Computed values

Task: estimate the transition-state theory on rev-vdW-DF2//r2SCAN+rVV10 result for the etch step HCl(g) → Cl (on 1 Ga) + H (on 1 As) (HCl splitting its H-Cl bond, starting over Ga and As) on bare GaAs(110) (1.35 nm² cell) (remark: not checked against measurements; a barrierless path may exist; a lower path may exist).
Answer: log10 of the reaction rate per free site in s⁻¹ from the gas phase at 1 Torr and 25 °C 1.3, log10 of the reaction rate per free site in s⁻¹ from the gas phase at 1 Torr and 250 °C 1.9, log10 of the reaction rate per free site in s⁻¹ from the gas phase at 1 Torr and 600 °C 2.3, decadic logarithm of the barrier-crossing rate constant in s⁻¹ from the adsorbed state at 25 °C 6.1, decadic logarithm of the barrier-crossing rate constant in s⁻¹ from the adsorbed state at 250 °C 8.3 and decadic logarithm of the barrier-crossing rate constant in s⁻¹ from the adsorbed state at 600 °C 9.4

Task: estimate the RPBE//r2SCAN+rVV10 result for the reaction N-Si(SiCl3)Cl2* + NH3 → N-Si(SiCl3)Cl(NH2)* + HCl (co-reactant's ligand exchange; following N-H* + Si2Cl6 → N-Si(SiCl3)Cl2* + HCl; the grafted Si is bonded to one NH of the surface; SiCl3 = trichlorosilyl) on β-Si3N4(0001) with 6.0 NH2 and 6.0 NH per nm² (1.50 nm² cell) (remark: not checked against measurements).
Answer: adsorption energy prior to reaction, negative for binding 0.12 eV, reaction energy from separated reactants to separated products 0.44 eV, E_rxn at the most stable site found (separated products vs. separated reactants) 0.25 eV, reaction energy ΔE, separated reactants → adsorbed products (before desorption) 0.41 eV and energy cost of desorbing the gaseous product from the surface 0.03 eV

Q: What does r²SCAN give for an O atom (bonded to 3 In; 3.18 Å from the defect) at an O vacancy holding one H (charge +1; as H on metal; the missing O was bonded to 4 In; nearest metals In at 1.9 Å, In at 2.2 Å, In at 2.3 Å, In at 2.5 Å and In at 3.7 Å) in amorphous In2O3 (remark: not checked against measurements; a learned potential made the glass; without the cell's charged background, about 0.2 eV higher per unit of positive charge; with the core hole its sign may differ)?
A: The initial-state contribution to the O 1s binding energy shift from the average over O atoms in the defect-free film is -0.04 eV and the O 1s BE shift (initial state only, same atom, defective minus pristine) is 0.14 eV.

Task: estimate the LDA result for ZrO₂ in the tetragonal P42/nmc structure with Sr replacing 6.25% of the cations, charge-balanced by vacancies on 3.12% of the O sites (coherent with the (001) plane of the polar phase at -2% biaxial strain, in its own most stable orientation, one SQS supercell (Zr₃₀Sr₂O₆₂)) (remark: not checked against measurements).
Answer: smallest of the three pseudocubic lattice parameters 4.921 angstrom, intermediate-length cell edge in the pseudocubic setting 5.108 angstrom and longest pseudocubic lattice parameter 5.129 angstrom

Task: estimate the r2SCAN + Boltzmann transport with a constant mean free path result for rhombohedral SrSn₃ (#166) (at the r2SCAN equilibrium geometry) (remark: this method missed its lab check).
Answer: ordinary Hall effect (OHE) coefficient in a weak a-axis magnetic field at 295 K (negative for electrons) 7.51 ×10⁻¹⁰ m³/C, low-field ordinary Hall coeff. (295 K, B ∥ c, n-type negative) 5.50 ×10⁻¹⁰ m³/C and direction-averaged ordinary low-field Hall coefficient R_H at 295 K (negative for electrons) 6.84 ×10⁻¹⁰ m³/C

Q: What does transition-state theory on rev-vdW-DF2//r2SCAN+rVV10 give for the reaction [C6H6N]* + Hf(NMe2)4 → NMe2* + [C6H6N]Hf(NMe2)3 (Hf(NMe2)4 = tetrakis(dimethylamido)hafnium) at a full inhibitor layer of aniline (bound by aniline → C6H6N* + ½ H2; 4.3 per nm²), less one molecule per cell, on bare NiAl(110) (0.92 nm² cell, gas at 10 Pa) (remark: not checked against measurements; crowded by its periodic images; from a constrained structure, not a true saddle; with estimated vibrations)?
A: The lg(k/s⁻¹) for the reaction starting from the adsorbed state, 250 °C is -11.4.

Task: estimate the LDA on PBEsol geometries result for carbon atoms inserted at random interstitial positions in cubic rhodium (#225) (c = 2.9/100 per lattice site).
Answer: DOS at E_F 1.3 states/(eV atom)

Task: estimate the RPBE//rev-vdW-DF2 result for the reaction Ru(cyclo[C(CHCH3)CHCHCHCHCH])(chd)* → Ru(chd)* + cyclo[C(CHCH3)CHCHCHCHCH]* on Ru(10-11) (chd: 1,3-cyclohexadiene) (remark: no saddle, and the path may rise further).
Answer: energy barrier of the proposed pathway from the adsorbed reactant 0.49 eV

Q: What does optB88-vdW//rev-vdW-DF2 give for CH₃C(O)₂CHC(CH₃)O/Mo(321) (remark: the same calculation in rev-vdW-DF2 missed its lab check; some starts fell apart, so it may be short-lived)?
A: The ΔE_f (vs. CH₄(g), H₂O(g), H₂(g)) is 1.11 eV.

Q: What does r²SCAN give for an O atom (bonded to 1 Ga and 3 Zn; 2.87 Å from the defect) at an O vacancy holding two H (charge 0; as two H on metals; the missing O was bonded to 1 In, 1 Ga and 1 Zn; nearest metals Ga at 1.8 Å, Zn at 2.2 Å, In at 2.3 Å, Zn at 2.8 Å and Ga at 3.6 Å) in amorphous InGaZnO4 (remark: not checked against measurements; a learned potential made the glass; includes a lasting rearrangement of the glass; with the core hole its sign may differ)?
A: The initial-state contribution to the O 1s binding energy shift from the average over O atoms in the defect-free film is 0.18 eV and the O 1s BE shift (initial state only, same atom, defective minus pristine) is -0.09 eV.

Task: estimate the scalar-relativistic Hartree-Fock result for an isolated pair of neutral Ga and As atoms (lowest electronic state found, relative to the separate atoms) (remark: not checked against measurements).
Answer: two-body interaction energy at 0.25 Å separation 10401.2 eV, two-body interaction energy at 0.3 Å separation 6853.2 eV, two-body interaction energy at 0.35 Å separation 4514.1 eV, two-body interaction energy at 0.4 Å separation 3101.0 eV, two-body interaction energy at 0.45 Å separation 2225.1 eV and two-body interaction energy at 0.5 Å separation 1630.0 eV

Q: What does r²SCAN give for an O atom (bonded to 3 In and 1 Ga; 2.70 Å from the defect) at interstitial H (charge -1; as a hydroxyl; nearest metals In at 2.4 Å, In at 2.4 Å, In at 2.5 Å, In at 2.9 Å and Ga at 3.0 Å) in amorphous indium gallium zinc oxide with an atomic ratio of In:Ga:Zn = 4:1:1 (remark: such values missed their lab check; a learned potential made the glass; metals trap two of the electrons, and in HSE06 such forms are almost never as stable as charge +1; includes a lasting rearrangement of the glass)?
A: The C_Q(¹⁷O) is 2.24 MHz and the EFG tensor asymmetry is 0.79.

Q: What does PBEsol ΔSCF on HSE06 geometries give for an O atom (bonded to 1 Si at 1.61 Å and 2 Hf at 2.20 to 2.34 Å; 4.7 Å from the defect's centre; 0.2 Å into the monoclinic HfO2 from the interface) at an O vacancy with 2 La in place of 2 Hf beside it (charge -2; 1.0 Å into the monoclinic HfO2 from the interface) in a stack of monoclinic-phase (001) HfO₂ on top of a-SiO₂ (remark: atoms' shifts narrowly missed their lab check; one small model of the interface; includes a wider rearrangement of the stack)?
A: The O 1s XPS chemical shift from the mean line inside the monoclinic HfO₂ layer of the defect-free stack is 0.09 eV, the initial-state component of the O 1s CLS vs. the mean line in the interior of pristine m-HfO₂ is -0.58 eV and the final-state relaxation contribution to the O 1s BE shift relative to the average for atoms inside pristine monoclinic HfO₂ is 0.67 eV.

Task: estimate the r²SCAN result for the Os2Al3-type Ru2Al3(110) / 8 O atoms per nm² / Os2Al3-type Ru2Al3(110) junction (listed from the bottom up, close-packed rows parallel) (remark: this method missed its lab check; an idealized interface; it has moments that may be an artifact; a lower structure may exist).
Answer: work of separation W_sep at the weakest plane 2.60 J/m²

Q: What does PBE0-D3(BJ) give for the gas-phase reaction Sc(NEtMe)3 → Sc(NEtMe)2 + NEtMe (remark: not checked against measurements)?
A: The bond dissociation enthalpy (BDE) at 298 K is 348.3 kJ/mol and the entropy of reaction, ΔS_rxn (T = 298 K, P = 1 bar) is 206 J/(mol K).

Task: estimate the HSE06 ΔSCF on r2SCAN+rVV10 geometries result for an O atom (bonded to C and Hf; accepting an H bond from O; one of 4 alike) of intact adsorbed Hf(OMe)4 on α-cristobalite SiO₂(101) surface with 4.9 single silanol groups per nm² (at a coverage of 0.61/nm²) (remark: its lab check passed, but had no case like this).
Answer: O 1s core-electron binding energy (CEBE) from the adsorbate-free substrate's vacuum level on a scale anchored to one measured line 536.60 eV and O 1s BE shift from the substrate signal -1.35 eV

Task: estimate the ωB97M-V//ωB97X-D3(BJ) result for the gas-phase electron-impact dissociative ionization e + CFClBrI → CClBrI⁺ + F + 2e.
Answer: 0 K thermochemical threshold energy 12.17 eV

Q: What does ωB97X-D3(BJ) give for the gas-phase formation of AlH(CH₃)Cl and BCl₂CH₃ from AlH(CH₃)₂ and BCl₃ via ligand exchange?
A: The 298 K reaction entropy at 1 bar is 9.4 J/(mol K) and the ΔZPVE from reactants to products is 5.1 kJ/mol.

Q: What does optB88-vdW//r2SCAN+rVV10 give for H2O adsorbed on a full inhibitor layer of (dimethylamino)trimethylsilane (bound by SiMe3(NMe2) + H* → SiC3H9* + C2H7N; 3.0 per nm²) on hydroxylated m-ZrO₂(1̄11) surface (4.5 bridging OH/nm²) (A = 1.33 nm² per cell) (remark: r2SCAN+rVV10 missed its lab check on layers' densities and losses)?
A: The adsorption energy for molecular (undissociated) adsorption, negative if favourable is -0.76 eV.

Task: estimate the LAK on r2SCAN geometries result for an O atom (bonded to 1 In and 2 Ga at 1.83 to 2.12 Å) in amorphous indium gallium oxide with an atomic In:Ga ratio of 2:1 (pristine, quenched model 2) (remark: such values missed their lab check; a learned potential made the glass).
Answer: C_Q(¹⁷O) 5.41 MHz

Task: estimate the scalar-relativistic r2SCAN result for an isolated neutral Ar–Ag atom pair (putative electronic ground state).
Answer: ε_HOMO(R = 2 Å) -3.93 eV, ε_HOMO(R = 2.2 Å) -4.09 eV, ε_HOMO(R = 2.4 Å) -4.26 eV, ε_HOMO(R = 2.6 Å) -4.43 eV, ε_HOMO(R = 2.8 Å) -4.57 eV and ε_HOMO(R = 3 Å) -4.68 eV

Q: What does PBE0-D3(BJ) give for the gas-phase reaction CdF2 → CdF + F?
A: The Cd-F bond length to the leaving ligand in the reactant is 1.919 angstrom, the Σ(Wiberg-Mayer bond orders) to the leaving ligand is 0.41, the k_rel (relaxed force constant) of the bond undergoing dissociation is 346 N/m, the Bader charge of the leaving ligand in the reactant is -0.68 e and the electronic dissociation energy with fragments kept at their geometries in the reactant is 425 kJ/mol.

Q: What does PBE0-D3(BJ) give for the gas-phase reaction SiHBr3 → SiBr3 + H?
A: The Si-H bond length to the leaving ligand in the reactant is 1.471 angstrom, the Σ(Wiberg-Mayer bond orders) to the leaving ligand is 0.87, the k_rel (relaxed force constant) of the bond undergoing dissociation is 299 N/m, the Bader charge of the leaving ligand in the reactant is -0.63 e and the electronic dissociation energy with fragments kept at their geometries in the reactant is 364 kJ/mol.

Q: What does binary-encounter-Bethe (BEB) theory on Hartree-Fock orbitals with an ωB97M-V threshold give for gaseous Mn(OH) (name: hydroxomanganese) (remark: not checked against measurements; Hartree-Fock's electronic state may differ from DFT's)?
A: The Maxwell-averaged electron ionisation rate coefficient ⟨σv⟩ at T_e = 2 eV is 5.2e-16 m³/s, the Maxwell-averaged electron ionisation rate coefficient ⟨σv⟩ at T_e = 3 eV is 2.7e-15 m³/s, the Maxwell-averaged electron ionisation rate coefficient ⟨σv⟩ at T_e = 5 eV is 1.2e-14 m³/s and the Maxwell-averaged electron ionisation rate coefficient ⟨σv⟩ at T_e = 10 eV is 4.7e-14 m³/s.